When a neutral Pb vacancy (site 2 of 2) in Pb4SnS5 (Immm) (30-atom cell, from the pure elements) is calculated with DFT-r2SCAN, the E_form is 1.37 eV. We ran optB86b-vdW on a 2D slab of Sn3PbO4 (Amm2) (2 layers) (remark: doubtful) and found that its VBM depth below vacuum is 5.13 eV. When a 2D slab of SnSSe (P63mc) (4 layers) is calculated with HSE06@PBE (remark: doubtful), the VBM depth below vacuum is 6.83 eV. We ran SevenNet-0 (machine-learned potential) on a (10-10)-oriented NbTa2C3 surface (P-3m1) (8.2 Å film) and found that its surface energy is 3.12 J/m^2. When Ge substituting for In (site 2 of 3) in In3GaSe3S (P3m1) (1 in 12) is calculated with PBE+D3(BJ), the substitution energy E_sub is 1.21 eV. When Ge4Te3S (R3m) is calculated with DFT-PBE, the ρ_calc is 5.488 g/cc, the nearest-neighbor distance averaged over all atoms is 2.669 Å, the lattice parameter a is 8.306 Å, the lattice parameter c is 10.72 Å, the average distance between Te and its 3 nearest neighbours is 2.904 Å and the average distance between S and its 3 nearest neighbours is 2.486 Å. We ran DFT-r2SCAN on a (110)-oriented nickel monosilicide surface (Pmmn) (8.8 Å film) and found that its electronic density of states near the Fermi level (within about 0.2 eV) is 0.239 states/eV per atom. We ran DFT-PBE on a (11-20)-oriented chromium mononitride surface (P-6m2) (7.9 Å film) (remark: doubtful) and found that its electronic density of states near the Fermi level (within about 0.2 eV) is 0.999 states/eV per atom. When a (001)-oriented alpha-cristobalite silicon dioxide surface (P41212) (6.9 Å film) is calculated with DFT-HSE06, the theoretical bandgap is 5.35 eV. Experiment gives bulk SiO2 (quartz, P3121) a band gap of 9.0 eV (approximate). When a (010)-oriented CdAs surface (Pbca) (3.9 Å film) is calculated with HSE06@PBE, the VBM depth below vacuum is 4.84 eV. When Zr2TaTiSi8 (C222) is calculated with DFT-r2SCAN (remark: doubtful: it includes the strain energy of another functional's geometry), the E_mix (ref. ZrTiSi4 and ZrTaSi4, both F222) is -5.191 meV atom⁻¹. When the (001) surface of MgCuAl2 (Cmcm) (10.7 Å film) is calculated with DFT-PBE, the WF is 4.20 eV. When a 2D slab of ZnMgI4 (P2/m) (1 layer) is calculated with DFT (LDA), the VBM depth below vacuum is 6.45 eV. When TiVSi4 (C2/m) is calculated with DFT-PBEsol, the ρ_calc is 4.391 g/cc, the nearest-neighbor distance averaged over all atoms is 2.459 Å, the lattice parameter a is 14.86 Å, the cell length b is 3.453 Å, the lattice parameter c is 7.077 Å and the β (conventional cell) is 118.4 °. When a (100)-oriented Ni2CoSi6 surface (I4/mmm) (7.6 Å film) is calculated with DFT-PBEsol, the surface energy is 1.63 J/m^2. When Mo on the Ti site (Mo_{Ti}) in Ti2CN (R-3m) (25% Mo) is calculated with DFT-PBEsol, the electronic density of states near the Fermi level (within about 0.4 eV) is 0.357 states/eV per atom. When a neutral P vacancy (site 3 of 3) in InAl4P3As2 (Cm) (30-atom cell) is calculated with DFT (LDA) (remark: doubtful), the total spin magnetic moment of the cell is 0.333 Bohr magnetons and the maximum spin magnetic moment on a single atom is 0.026 Bohr magnetons. We ran DFT-r2SCAN on a (11-20)-oriented ZnHgSeTe surface (P3m1) (4.3 Å film) and found that its VBM depth below vacuum is 5.80 eV. When a (010)-oriented lead chromate surface (Cmmm) (13.4 Å film) is calculated with vdW-DF-cx, the total magnetic moment per atom is 0.32 Bohr magnetons per atom. We ran DFT-PBEsol on Cl on the S site (Cl_{S}) (site 1 of 6) in Zn5CdS6 (P3m1) (1 in 18) (remark: doubtful) and found that its substitution energy E_sub is 1.43 eV. When In on the Zn site (In_{Zn}) (site 2 of 2) in Zn2BeS3 (P3m1) (25% In) is calculated with r2SCANh, the theoretical width of the largest electronic gap close to EF is 0.674 eV, the theoretical gap between the highest occupied and lowest unoccupied levels is 0.151 eV, the total spin magnetic moment of the cell is 0.995 Bohr magnetons and the maximum spin magnetic moment on a single atom is 0.248 Bohr magnetons. When a neutral O interstitial in Ba2HfNbO6 (P4/mmm) (30-atom cell, from the pure elements) is calculated with SevenNet-l3i5 (machine-learned potential), the E_form is -1.27 eV. When a (100) surface slab of InPd2Lu2 (about 8 Å thick (on the ordered crystal's own axes), with Hf for the outermost Lu) is calculated with DFT-PBEsol, the WF is 4.03 eV. When a 2D slab of HfSSe (P63mc) (3 layers) is calculated with PBE+D3(BJ), the nearest-neighbor distance averaged over all atoms is 2.603 Å, the z_max − z_min of the atomic positions is 15.78 Å and the average spacing between adjacent layers is 6.263 Å.